First-principles data

formula, symmetry, case, theory, remark, result
In6TeO12, R-3, In_i, HSE06, further charges may be stable, (+3/+2) triple donor level above the valence band 2.75 eV; (+3/+2) triple donor level below the conduction band 0.12 eV; (+2/+1) double donor level above the valence band 2.81 eV; (+2/+1) double donor level below the conduction band 0.06 eV; (+1/0) donor level above the valence band 2.86 eV; (+1/0) donor level below the conduction band 0.01 eV
CuAu-ordered Ga2AsP, -, V_P, DD-RSH-CAM, further charges may be stable, (-2/-3) triple acceptor level above the valence band 1.85 eV; (-2/-3) triple acceptor level below the conduction band 0.05 eV
monoclinic aluminum niobate, -, Mg_Al, HSE06, -, (+1/-1) transition level above the valence band 0.89 eV; (+1/-1) transition level below the conduction band 4.23 eV
Cd4BeS5, I-4, V_Be, r²SCAN with HSE06 band edges, further charges may be stable, (+4/+2) transition level above the valence band 0.03 eV; (+4/+2) transition level below the conduction band 2.57 eV; (+2/0) transition level above the valence band 0.74 eV; (+2/0) transition level below the conduction band 1.86 eV; (-1/-2) double acceptor level above the valence band 1.28 eV; (-1/-2) double acceptor level below the conduction band 1.32 eV